Computed values

transition state for N penetration into the Ru(0001) surface, 5.2 at./nm² of adsorbed N (3 per simulation cell), path linking the weakest-bound atom's most stable surface and subsurface (to 2.15 Å depth) sites, others as surface spectators by rev-vdW-DF2 → vibrational frequency of N in the fixed host (lower of two modes across the path) 500 cm⁻¹, vibrational frequency of N in the fixed host (higher of two modes across the path) 786 cm⁻¹